| compound | space group | system | functional | remark | highest optical phonon frequency at Γ [cm⁻¹] |
|---|---|---|---|---|---|
| hexagonal ordered Sc2In0.5Al0.5 | P-6m2, #187 | - | PBEsol | without LO-TO splitting | 285 |
| cubic Al4As3Bi | P-43m, #215 | - | GAM | without LO-TO splitting | 363 |
| trigonal ordered In0.25Al0.75As0.5P0.5 | P3m1, #156 | - | PBEsol | without LO-TO splitting | 440 |
| monoclinic Cd4Hg2S3TeSe2 | Cm, #8 | ε_biax = -3.6% in the (001) plane | r2SCAN | without LO-TO splitting | 298 |